DFT results

| Formula | Symmetry | System | Functional | Remark | Result |
|---|---|---|---|---|---|
| Au3FO4S | #215 | - | SevenNet-l3i5 (machine-learned potential) | - | wavenumber of the lowest-lying optical phonon at the Brillouin zone centre (negative if imaginary) -56.11 cm⁻¹ |
| Li2BaSiO4 (barium lithium orthosilicate) | #121 | - | hybrid DFT (HSE06) | - | electron effective mass 0.50 m_0 |
| Cu5Ta | #12 | - | DFT (r2SCAN) | - | minimum Cu–neighbor distance d_min 2.474 Å |
| BiCsInK | #160 | under 1.5 GPa | DFT (PBEsol) | - | electron effective mass 0.40 m_0 |
| ordered Hf0.75Zr0.25S2 | #166 | uniaxially strained by +3.6% along [1-100], zero transverse strain | r2SCAN+D3(BJ) | doubtful: two programs disagree under rev-vdW-DF2 | energy difference ΔE with respect to the unstrained lattice 12.71 meV atom⁻¹ |
| Ga4Si2TeSe | I-4 | - | hybrid DFT (HSE06) | - | calculated smallest valence-to-conduction band gap at the same k-point 1.429 eV |
| Zn7HgSe7Te | P3m1 | +1% uniaxial strain along [0001] | hybrid DFT (HSE06) | - | cell parameter a 4.092 Å; unit-cell parameter c 27.29 Å; volumetric mass density 5.619 g/cm³; mean distance to the closest neighbouring atom 2.500 Å; shortest Zn–X distance (X in the first shell) 2.470 Å; maximum first-shell bond length around zinc 2.668 Å |
| HCoOCl | P63mc | spins up-down-up-down | MN15-L | - | magnetic moment per atom 0.00 Bohr magnetons per atom |
| C5H5Cl3Hf | #11 | under 1.5 GPa | HSE06+D3 | - | cell parameter a 6.336 Å; unit cell dimension b 10.35 Å; unit-cell parameter c 6.546 Å; volumetric mass density 3.011 g/cm³; mean distance to the closest neighbouring atom 1.435 Å; mean bond length between the Hf site and its 8 nearest neighbours 2.399 Å |
| Pd8W | #139 | at the lattice parameters of WRu8 | DFT (PBEsol) | - | bulk modulus B0 311 GPa |
| Ta3N5 (tritantalum pentanitride) | #63 | +1.5% uniaxial strain parallel to [001] | hybrid DFT (HSE06) | - | calculated smallest valence-to-conduction band gap at the same k-point 2.448 eV |
| ordered Cd0.4Zn0.6Se0.6Te0.4 | #160 | - | DFT (PBEsol) | - | cell volume per atom 26.9 Å^3/atom |